Crystal; Space group; Theory; Refractive index at 589 nm for light polarized at 35° to a; Real part of the refractive index for E ∥ b at 589 nm; Refractive index at 589 nm at 18° to the c axis
GeSiS3; No. 14; r²SCAN+rVV10 shifted to the HSE06 gap; 2.52; 2.65; 2.72